DFT results

With DFT (r2SCAN), we obtain for MgPd₂Al₅ (Immm) a mean Bader basin volume (Mg) of 7.4 Å³, a mean Bader basin volume (Pd) of 34.9 Å³ and a mean Bader basin volume (Al) of 11.9 Å³.
With DFT (r2SCAN), we obtain for Y₂Co₃Ru (P6₃/mmc) a mean Bader basin volume (Y) of 14.4 Å³, a mean Bader basin volume (Co) of 15.5 Å³ and a mean Bader basin volume (Ru) of 21.0 Å³.
With DFT (r2SCAN), we obtain for LiAgNp₂O₂Te₂ (P-4m2) a mean Bader basin volume (Li) of 3.7 Å³, a mean Bader basin volume (Ag) of 23.4 Å³, a mean Bader basin volume (Np) of 20.5 Å³, a mean Bader basin volume (O) of 12.7 Å³ and a mean Bader basin volume (Te) of 37.2 Å³.
With DFT (r2SCAN), we obtain for Ca₂ZrRh₄As₃ (P-4m2) a mean Bader basin volume (Ca) of 13.2 Å³, a mean Bader basin volume (Zr) of 14.7 Å³, a mean Bader basin volume (Rh) of 20.7 Å³ and a mean Bader basin volume (As) of 19.8 Å³.
With r2SCAN+U, we obtain for Na₂PuBr₆ (Pnnm) a mean Bader basin volume (Na) of 9.9 Å³, a mean Bader basin volume (Pu) of 19.3 Å³ and a mean Bader basin volume (Br) of 42.8 Å³.
With DFT (r2SCAN), we obtain for V₂Ir₃Ga (P4/mmm) a mean Bader basin volume (V) of 9.0 Å³, a mean Bader basin volume (Ir) of 18.2 Å³ and a mean Bader basin volume (Ga) of 10.2 Å³.
Calculations on TaW₃ (R-3m) with DFT (r2SCAN) yield a mean Bader basin volume (Ta) of 14.3 Å³ and a mean Bader basin volume (W) of 17.0 Å³.
With DFT (r2SCAN), we obtain for MgMnNi₄ (F-43m) a mean Bader basin volume (Mg) of 5.3 Å³, a mean Bader basin volume (Mn) of 13.1 Å³ and a mean Bader basin volume (Ni) of 14.0 Å³.
Calculations on Ca3CeV4O12 (Pm) with r2SCAN+U yield a mean Bader basin volume (Ca) of 11.3 Å³, a mean Bader basin volume (Ce) of 15.9 Å³, a mean Bader basin volume (V) of 6.9 Å³ and a mean Bader basin volume (O) of 12.0 Å³.
Calculations on vanadium tetrafluoride (I4/mmm) with r2SCAN+U+rVV10 yield a mean Bader basin volume (V) of 6.6 Å³ and a mean Bader basin volume (F) of 13.0 Å³.
With DFT (r2SCAN), we obtain for Mn3CoP2 (Pmc21) a mean Bader basin volume (Mn) of 10.2 Å³, a mean Bader basin volume (Co) of 10.7 Å³ and a mean Bader basin volume (P) of 14.7 Å³.
With DFT (r2SCAN), we obtain for La₂PtGa₇ (P4mm) a mean Bader basin volume (La) of 22.8 Å³, a mean Bader basin volume (Pt) of 25.3 Å³ and a mean Bader basin volume (Ga) of 18.7 Å³.
With DFT (r2SCAN), we obtain for Sc₂Mg₃Fe₂ (Cmmm) a mean Bader basin volume (Sc) of 13.0 Å³, a mean Bader basin volume (Mg) of 21.1 Å³ and a mean Bader basin volume (Fe) of 24.9 Å³.
Calculations on Y3AuGe3 (C2/m) with DFT (r2SCAN) yield a mean Bader basin volume (Y) of 16.6 Å³, a mean Bader basin volume (Au) of 25.3 Å³ and a mean Bader basin volume (Ge) of 25.8 Å³.
With r2SCAN+rVV10, we obtain for lanthanum arsenide (Pm-3m) a mean Bader basin volume (La) of 22.2 Å³ and a mean Bader basin volume (As) of 29.5 Å³.
With DFT (r2SCAN), we obtain for Ca₂YHfP₄ (P2/m) a mean Bader basin volume (Ca) of 13.5 Å³, a mean Bader basin volume (Y) of 14.6 Å³, a mean Bader basin volume (Hf) of 13.8 Å³ and a mean Bader basin volume (P) of 30.9 Å³.
With r2SCAN+U, we obtain for NpZrO₃ (Pmc2₁) a mean Bader basin volume (Np) of 18.4 Å³, a mean Bader basin volume (Zr) of 11.9 Å³ and a mean Bader basin volume (O) of 12.3 Å³.
With DFT (r2SCAN), we obtain for CuZnGaF6 (P-31c) a mean Bader basin volume (Cu) of 12.9 Å³, a mean Bader basin volume (Zn) of 8.8 Å³, a mean Bader basin volume (Ga) of 6.5 Å³ and a mean Bader basin volume (F) of 13.2 Å³.
Calculations on MgPt2RhO6 (Cmmm) with DFT (r2SCAN) yield a mean Bader basin volume (Mg) of 5.1 Å³, a mean Bader basin volume (Pt) of 12.9 Å³, a mean Bader basin volume (Rh) of 15.4 Å³ and a mean Bader basin volume (O) of 10.8 Å³.
Calculations on La2PdN (Cmcm) with DFT (r2SCAN) yield a mean Bader basin volume (La) of 22.4 Å³, a mean Bader basin volume (Pd) of 25.3 Å³ and a mean Bader basin volume (N) of 17.7 Å³.
With DFT (r2SCAN), we obtain for Ca6TaO8 (Fm-3m) a mean Bader basin volume (Ca) of 12.0 Å³, a mean Bader basin volume (Ta) of 9.9 Å³ and a mean Bader basin volume (O) of 16.2 Å³.
With r2SCAN+rVV10, we obtain for CsHgSiTe₃ (C2/m) a mean Bader basin volume (Cs) of 38.8 Å³, a mean Bader basin volume (Hg) of 30.7 Å³, a mean Bader basin volume (Si) of 16.1 Å³ and a mean Bader basin volume (Te) of 45.5 Å³.
Calculations on Sc₃Zn (Immm) with DFT (r2SCAN) yield a mean Bader basin volume (Sc) of 16.2 Å³ and a mean Bader basin volume (Zn) of 31.4 Å³.
Calculations on WPt6In (P4/mmm) with DFT (r2SCAN) yield a mean Bader basin volume (W) of 12.5 Å³, a mean Bader basin volume (Pt) of 16.7 Å³ and a mean Bader basin volume (In) of 13.3 Å³.